First-principles data

InAl2P2N [I-4m2] / LDA / volume 17.2 Å³/atom